At the r2SCAN+rVV10 shifted to the HSE06 gap level, Rb4AuHCl2 (#10) shows a static refractive index n(0) of 1.71, an optical dielectric constant of 2.92, an index of refraction n for 589 nm light of 1.77, a zero-frequency electronic birefringence Δn(0) of 0.020, an optical birefringence at 589 nm of 0.032 and a V-number of 16.
According to r2SCAN shifted to the HSE06 gap, RbLiHg2F8 (#2) has a static refractive index n(0) of 1.77, an optical dielectric constant of 3.12, an index of refraction n for 589 nm light of 2.11, a zero-frequency electronic birefringence Δn(0) of 0.498, an optical birefringence at 589 nm of 1.158 and an absorption threshold for vertical transitions at α = 1 μm⁻¹ of 2.36 eV.